Calculated properties

Crystal  System  Method  Angle subtended at Hf by C and N [degrees]  Smallest angle between two Hf–Cl bonds at the same Hf atom [degrees]  ∠(Cl–Hf–Cl)_max [degrees]  Narrowest Cl–Hf–N angle [degrees]  Largest Cl–Hf–N bond angle [degrees]
gaseous HfCl3(dmp)⁺  doublet, cation of: trichloro(3-dimethylaminopropyl)hafnium  ωB97X-D3(BJ)  73  103  119  95  120